When GeSi4Cl2 (P-3m1) is calculated with r²SCAN+D4, the mass density is 2.61 g/cm^3 and the E_compound − E_competing phases is 72 meV/atom.
We ran revTPSS on Sc₃Hf₆Ti₃AsTe₂₃ (P31m) and found that its cell volume per atom is 29 Å³ per atom.
We ran r2SCAN on AlAsO₄ (Cmmm) and found that its computed smallest direct gap is 2.32 eV and its computed Eg^SOC is 2.33 eV.
When NaLi₁₀Ca₄NbSi₄S₂₀(100) surface (I222) is calculated with HSE06, as a correction to r²SCAN+rVV10 (remark: from the mean of two faces 0.3 eV apart), the HSE06 ionization potential of the most stable surface is 6.97 eV and the HSE06 electron affinity is 4.49 eV.
We ran r2SCAN on Mn₂Co₈Ru₁₀B (R3̄m) and found that its G is 113 GPa and its Young's modulus E is 292 GPa.
When LiSr₂IrO₆ (I4/m) is calculated with HSE06, the highest magnetic moment on any atom is 0.76 Bohr magnetons, the volume magnetization μ0M is 0.00 T and the FM stabilisation energy against the most favourable competing order is -17 meV per magnetic atom.
When Al2TiO5 (Cc) is calculated with r2SCAN, the net magnetization is 0.0 Bohr magnetons per atom.
We ran PBEsol on La₃AsTe₃ (P2₁3) and found that its mass density is 7.01 g/cm^3 and its E_compound − E_competing phases is -5 meV/atom.